Simulation summary

Pb2Ti3O8 [C2/m], (110) surface, 10.6 Å film / DFT-r2SCAN / E_vac − E_VBM 5.71 eV